{"formula": "triclinic In6IrSe2S", "sg": "P1, #1", "xc": "r2SCAN+rVV10", "stiffness coefficient c24 [GPa]": 1.4, "stiffness coefficient c25 [GPa]": 1.9, "stiffness coefficient c26 [GPa]": -1.8, "stiffness coefficient c34 [GPa]": -0.3, "stiffness coefficient c35 [GPa]": 5.1, "stiffness coefficient c36 [GPa]": -0.1}
{"formula": "orthorhombic CaNiPu2N4 (calcium nickel plutonium nitride)", "sg": "Cmcm, #63", "xc": "DFT-r2SCAN", "Ni–N nearest-neighbor distance [angstrom]": 1.90, "Pu–N nearest-neighbor distance [angstrom]": 2.25, "Ca–N nearest-neighbor distance [angstrom]": 2.52}
{"formula": "KNb3O8", "sg": "Cmcm", "xc": "DFT-r2SCAN", "average electron effective mass [mₑ]": 1.10}
{"formula": "triclinic AuSn4As2 (gold tin arsenide)", "sg": "P-1, #2", "xc": "r2SCAN+rVV10", "unscreened intraband plasma energy [eV]": 5.25, "lowest principal unscreened plasma frequency [eV]": 4.63, "lowest bulk plasmon energy [eV]": 14.31, "plasmonic FOM (−Re ε/Im ε) at 633 nm": 0.43, "solar absorptance of an opaque sample [%]": 31, "VLT (10 nm film) [%]": 17}
{"formula": "cubic intermetallic Sr2Ca6Ir", "sg": "Fm-3m, #225", "case": "193Ir Mössbauer spectrum", "xc": "DFT-r2SCAN", "isomer shift (IS) at the Ir site relative to Ir metal [mm/s]": 2.90, "electric quadrupole splitting at the iridium nucleus [mm/s]": 0.00}
{"formula": "K2PbO2", "sg": "P-1", "xc": "r2SCAN shifted to the HSE06 gap", "calculated offset of the absorption onset above the band gap [eV]": 0.39, "photon energy at which the direct absorption coefficient reaches 10 μm⁻¹ [eV]": 3.41, "589 nm absorption coefficient due to k-conserving transitions [per μm]": 0.00, "ideal solar cell efficiency for a 0.5 μm thick absorber with direct absorption only [%]": 3.4}
{"formula": "triclinic KBiCu2S3 (potassium bismuth copper sulfide)", "sg": "P-1, #2", "xc": "DFT-r2SCAN", "calculated bandgap [eV]": 0.8}
{"formula": "tetragonal Ba2Zn4InSi3 (barium zinc indium silicide)", "sg": "P-4m2, #115", "xc": "DFT-r2SCAN", "lightness (L*)": 76, "CIE 1976 a* coordinate": 1, "colour coordinate b*": -5, "chroma in the CIE L*a*b* colour space": 5}
{"formula": "tetragonal Ca4PuSe5 (calcium plutonium selenide)", "sg": "I4/mmm, #139", "xc": "r2SCAN+rVV10", "absolute value of the spin moment μS at the Pu site (SOC included) [μ_B]": 5.03}
{"formula": "orthorhombic NaCuCo2F8 (sodium copper cobalt fluoride)", "sg": "Cmmm, #65", "xc": "r2SCAN+U", "density of electronic states at εF [per eV per atom]": 0.53}
{"formula": "rhombohedral Rb2CeZn3F12 (rubidium cerium zinc fluoride)", "sg": "R-3m, #166", "xc": "r2SCAN shifted to the HSE06 gap", "refractive index extrapolated to infinite wavelength": 1.53, "high-frequency dielectric constant": 2.36, "refractive index at 589 nm": 1.56, "Δn(λ → ∞)": 0.031, "birefringence Δn at 589 nm": 0.028, "photon energy at which the direct absorption coefficient reaches 1 μm⁻¹ [eV]": 3.39}
{"formula": "triclinic Na2AgCeCl8 (sodium silver cerium chloride)", "sg": "P-1, #2", "xc": "r2SCAN+rVV10 shifted to the HSE06 gap", "calculated offset of the absorption onset above the band gap [eV]": 0.03, "photon energy at which the direct absorption coefficient reaches 10 μm⁻¹ [eV]": 1.65, "589 nm absorption coefficient due to k-conserving transitions [per μm]": 4.6, "ideal solar cell efficiency for a 0.5 μm thick absorber with direct absorption only [%]": 24.2}
{"formula": "tetragonal intermetallic Y2Pd4AlSn3", "sg": "P-4m2, #115", "xc": "DFT-r2SCAN", "ρλ along the worst axis [×10⁻¹⁶ Ω m²]": 21.2}
{"formula": "C14 CaAl2", "xc": "DFT-r2SCAN", "formation energy [eV/atom]": -0.3, "lab value": "CaAl2 (Fd-3m): formation enthalpy = -100 kJ/mol"}
{"formula": "orthorhombic CaFeO(AsO4)", "sg": "P212121, #19", "xc": "r2SCAN+U", "formation energy relative to the convex hull [meV per atom]": 49, "theoretical density [g cm⁻³]": 4.15}
{"formula": "Tutton's salt Rb2Cr(SO4)2·6H2O", "xc": "r2SCAN+U", "3p orbital population per S atom (occupied states)": 1.2, "normalized first moment of the occupied S 3p projected density of states about the VBM [eV]": -8.75, "2p orbital population per O atom (occupied states)": 4.9, "normalized first moment of the occupied O 2p projected density of states about the VBM [eV]": -6.04}
{"formula": "orthorhombic Hf2ZrO (hafnium zirconium oxide)", "sg": "Pnna, #52", "xc": "DFT-r2SCAN", "Hf–O nearest-neighbor distance [angstrom]": 2.26, "Zr–O nearest-neighbor distance [angstrom]": 2.31}
{"formula": "monoclinic PtH2Cl6", "sg": "C2/c, #15", "xc": "r2SCAN+rVV10", "hole effective mass mh* at 26° to the [101] axis [mₑ]": 8.2, "hole effective mass mh* at 17° to the [10−1] axis [mₑ]": 12, "effective mass of holes in the b direction [mₑ]": 19}
{"formula": "trigonal K2Cr2HAsO10", "sg": "P32, #145", "xc": "r2SCAN shifted to the HSE06 gap", "refractive index extrapolated to infinite wavelength": 1.80, "high-frequency dielectric constant": 3.23, "refractive index at 589 nm": 1.84, "Δn(λ → ∞)": 0.049, "birefringence Δn at 589 nm": 0.053, "νd": 23}
{"formula": "tetragonal intermetallic Ag3In", "sg": "I4/mmm, #139", "xc": "DFT-r2SCAN", "PDOS(EF) of silver 4d orbitals per eV per atom of Ag": 0.046, "PDOS(EF) of indium 5s orbitals per eV per atom of In": 0.11, "PDOS(EF) of indium 5p orbitals per eV per atom of In": 0.55}
{"formula": "monoclinic Cs2UO2Cl4", "sg": "C2/m, #12", "xc": "r2SCAN+rVV10", "formation energy relative to the convex hull [meV per atom]": 0.0, "cohesive energy Ec [eV/atom]": 4.65, "theoretical density [g cm⁻³]": 4.41, "ΔEf with SOC [eV/atom]": -2.605}
{"formula": "tetragonal intermetallic BaSr2Zn3", "sg": "P4/mmm, #123", "xc": "DFT-r2SCAN", "PDOS(EF) of barium 5d orbitals per eV per atom of Ba": 0.88, "PDOS(EF) of strontium 4d orbitals per eV per atom of Sr": 0.76, "PDOS(EF) of zinc 3d orbitals per eV per atom of Zn": 0.005}
{"formula": "tetragonal La2AgCuO2Te2", "sg": "P-4m2, #115", "xc": "DFT-r2SCAN", "La–O nearest-neighbor distance [angstrom]": 2.41, "Ag–Te nearest-neighbor distance [angstrom]": 2.78, "Cu–Te nearest-neighbor distance [angstrom]": 2.78}
{"formula": "tetragonal intermetallic Ti2NbRh3", "sg": "P4/mmm, #123", "xc": "DFT-r2SCAN", "PDOS(EF) of titanium 3d orbitals per eV per atom of Ti": 1.48, "PDOS(EF) of niobium 4d orbitals per eV per atom of Nb": 1.08, "PDOS(EF) of rhodium 4d orbitals per eV per atom of Rh": 0.58}